First-principles data

In₃GaN₄ (indium gallium nitride) (space group P3m1, trigonal) was studied in PBE (remark: doubtful: it includes the strain energy of another functional's geometry), where its ΔE (vs. P2/m phase) equals -285.7 meV per atom.

intermetallic MnFe₃ (space group P6̄m2, hexagonal) was studied in PET-OMat-S (machine-learned potential), where its ΔE (vs. P2/m phase) equals -12.46 meV per atom.

Within MACE-MPA-0 (machine-learned potential), cubic LaScO₃ is found to have a ΔE (vs. P2/m phase) of 25.55 meV per atom.

Ni3Fe (space group I4/mmm) was studied in PET-OMat-S (machine-learned potential), where its ΔE (vs. P2/m phase) equals -33.11 meV per atom.

Within r²SCAN, intermetallic CoNi (space group Pm3̄m, cubic) (remark: doubtful: it includes the strain energy of another functional's geometry) is found to have a ΔE (vs. P2/m phase) of 130.8 meV per atom.

Within r²SCAN, Co3Ni (space group P63/mmc) (remark: doubtful: it includes the strain energy of another functional's geometry) is found to have a ΔE (vs. P2/m phase) of -25.66 meV per atom.